Computed values

Compound  Space group  Case  Functional  Remark  Result
Si44N62H26 supercell representing amorphous SiN:H with 20 at% H  -  reaction Si-N + HF → Si-F + H-N of one molecule with one Si-N bond, one scissile bond of 1.86 Å chosen for a low-energy product, 4 N around the attacked Si, 3 Si around the leaving N at 120° and 128° to the scissile bond  r2SCAN+rVV10  barely checked against measurements; the glass is a bond-switching model; probably about 0.2 eV too low, to judge by coupled cluster on molecules  TS energy (relative to the isolated molecule and bare glass) 0.75 eV; reaction barrier measured from the molecule's most stable state beside the bond 0.71 eV
gas-phase dissociative electron attachment e⁻ + MoO2Cl2(OMe2) → MoO2Cl(OMe2) + Cl⁻  -  -  r2SCAN-D4//ωB97X-D3(BJ)  not checked against measurements  thermochemical threshold at 0 K 0.18 eV
nitrogen incorporated in place of oxygen in the amorphous In2O3 network  -  charge state 0, N–In bond lengths 2.13, 2.13 and 2.21 Å  r²SCAN  a learned potential made the glass  Bader charge q_Bader of that N -1.14 e
bare Ru(0001) surface  -  reaction [I]* + HfCl4 → Cl* + [I]HfCl3 at a full inhibitor layer of iodoethane (bound by EtI → C2H4* + I* + ½ H2; 2.5 per nm²), 1.57 nm² supercell  optB88-vdW//r2SCAN+rVV10  not checked against measurements  ΔEr for non-interacting reactants going to non-interacting products 1.21 eV
Pd + W system (two neutral atoms in free space)  -  lowest-energy electronic solution found, vs. two non-interacting atoms  scalar-relativistic CCSD(T)  not checked against measurements; lacks spin-orbit coupling, which matters here  pair interaction energy at an interatomic distance of 1.8 Å 2.117 eV
short-circuited NiSi2(111)/wz-GaN(0001)/NiSi2(111) heterostructure with each electrode terminated by its Si plane  -  single-domain ferroelectric 8 cation planes thick, misfit taken up by straining fluorite-type NiSi2, abrupt interfaces  r2SCAN+rVV10  the same calculation in HSE06 missed its lab check; carriers spilled into the film in r2SCAN+rVV10, so barriers and fields reflect a pinned band edge, not the interface; in GaN, electron barriers came out too high and hole barriers too low  n-type SBH (polarization away from the interface) -0.20 eV; n-type SBH (polarization into the interface) 0.95 eV; hole barrier height for polarization directed away from the interface 2.51 eV; p-type Schottky barrier with polarisation pointing towards the interface 1.35 eV
hafnium zirconate  Cmmm  chromium-on-hafnium substitution  HSE  this method missed its lab check  most positive stable charge 2 e; minimum stable charge q_min -2 e
Pd2Si  P-62m  interstitial Pd  r²SCAN  not checked against measurements; the vibrations may not be converged with the k-points; the crystal distorts easily, so it may depend on the cell; may be far off, as the crystal is nearly unstable  effective attempt frequency from the Vineyard formula, within the basal plane 0.36 THz
a-InGaO (In:Ga = 1:1)  -  Ga atom (neighbours O at 1.82, 1.83 and 1.90 Å; nearest metal Ga at 3.15 Å; 1.87 Å from the defect) with the most spin in its sphere at an O vacancy (charge +1; the missing O was bonded to 3 Ga; nearest metals Ga at 1.9 Å, Ga at 2.1 Å, Ga at 2.3 Å, Ga at 3.3 Å and In at 3.4 Å)  r²SCAN  not checked against measurements; a learned potential made the glass; the structure isn't a minimum in HSE06; it may ionize in a larger cell; this method's Ga and In couplings were 30 to 70% too small in two measured radicals; the isotropic part lacks core polarization; this form is never the stable one in HSE06  isotropic ⁶⁹Ga hyperfine interaction A_iso 1650 MHz; smallest-magnitude principal value of the ⁶⁹Ga hyperfine tensor 1591 MHz; ⁶⁹Ga HFC tensor principal value of intermediate magnitude 1593 MHz; largest-magnitude principal value of the ⁶⁹Ga hyperfine tensor 1765 MHz
dehydrated a-SiO2 (1.4 free OH nm⁻², strained and exposed Si)  -  (cyclopentadienyl)tris(dimethylamido)hafnium adsorbed, 1.45 nm² slab cell, gas phase at 10 Pa  transition-state theory on rev-vdW-DF2//r2SCAN+rVV10  not checked against measurements; one patch of a glass that a learned potential made; the adsorbed molecule has a nearly broken bond; the slab has a lower form  log10 of the equilibrium fractional coverage of the molecular (non-dissociated) precursor state at 250 °C, ignoring its reactions 0.0
non-crystalline InGaZnO4  -  O atom (bonded to 1 In, 2 Ga and 1 Zn; 2.61 Å from the defect) at an O vacancy holding two H (charge 0; as two H on metals; the missing O was bonded to 3 In and 1 Zn; nearest metals Zn at 1.9 Å, In at 2.2 Å, In at 2.2 Å, In at 2.3 Å and Zn at 3.0 Å)  r²SCAN  such values missed their lab check; a learned potential made the glass  ¹⁷O QCC (C_Q) 1.34 MHz; ηQ 0.84
beta-trisilicon tetranitride  -  zirconium-on-silicon substitution, uncharged defects, concentration 1×10^20 cm^-3  PBEsol (partly with r2SCAN force constants) + T-matrix and Boltzmann transport  the same calculation in r2SCAN missed its lab check; this method makes the pure crystal's conductivity far too high  average inverse phonon lifetime due to defects at 2 THz 4.9 ns⁻¹; average inverse phonon lifetime due to defects at 3 THz 99 ns⁻¹; average inverse phonon lifetime due to defects at 4 THz 370 ns⁻¹; average inverse phonon lifetime due to defects at 6 THz 150 ns⁻¹; average inverse phonon lifetime due to defects at 8 THz 150 ns⁻¹; average inverse phonon lifetime due to defects at 12 THz 110 ns⁻¹
non-crystalline Ga2O3  -  O atom (neighbours Ga at 1.87 Å (which has 4 O), Ga at 1.90 Å (4 O), Ga at 1.92 Å (4 O); 2.81 Å from the defect) at an O vacancy (charge 0; the missing O was bonded to 3 Ga; nearest metals Ga at 1.5 Å, Ga at 1.6 Å, Ga at 2.2 Å, Ga at 3.4 Å and Ga at 3.5 Å)  HSE06 ΔSCF on r2SCAN geometries  not checked against measurements; a learned potential made the glass  O 1s core-level binding energy shift relative to the O average in the defect-free film 0.75 eV
MnP-type nickel monosilicide  -  pair made of a nickel vacancy and a tin-on-nickel substitution, in the lowest-energy configuration along its migration path  RPBE  a rival form or path lies close; not checked against measurements  relaxation volume ΔV_rel 10.1 Å³
diamond cubic Si  Fd-3m  Pd on Si's site next to interstitial H, net spin 1 μB at charge 0 and 0 μB at charge -1  DD-r2SCAN  the spin is unsure; other motions may carry the capture; one vibration describes it poorly; such barriers missed their lab check, and real ones can be far lower  hole capture barrier from Marcus theory (initial charge state -1) 0.59 eV
reaction (Cp)* → cyclo[CCHCHCHCH]* + H* on Ni-terminated δ-Ni2Si(100) (axes b < a < c)  -  -  r2SCAN+rVV10//rev-vdW-DF2  not checked against measurements  reaction energy at infinite separation of the adsorbed species 0.50 eV